Calculated properties

formula; theory; remark; bond dissociation energy at 0 K [eV]
gas-phase bond fission of Co(O)H yielding CoH + O; r2SCAN-D4//ωB97X-D3(BJ); not checked against measurements; 4.42